Calculated properties

Cr5NiTe8 in P2/m, No. 10 (-1% (001) biaxial strain) was studied in DFT-HSE06 (remark: doubtful), where its maximum spin magnetic moment on a single atom equals 3.485 μB.